First-principles data

HSE06 on r2SCAN geometries gives a Zn atom (bonded to 4 O; to 5 O without the defect; 3.56 Å from the defect) at an O vacancy holding two H (charge +2; as one H on metal and a hydroxyl; the missing O was bonded to 2 In and 1 Ga; nearest metals Ga at 1.9 Å, In at 2.0 Å, In at 2.3 Å, Ga at 3.3 Å and Zn at 3.6 Å) in amorphous InGaZnO4 generated with a cooling rate of 3 K/ps (remark: such values missed their lab check; a learned potential made the glass) a quadrupole coupling C_Q of ⁶⁷Zn of -27.2 MHz.